Simulation summary

r2SCAN predicts that SnSi7C8 (Pm) has a length of lattice vector a of 5.441 Å, a lattice parameter b of 3.136 Å, a length of lattice vector c of 10.29 Å and an interaxial angle β in the conventional cell of 90.03 °.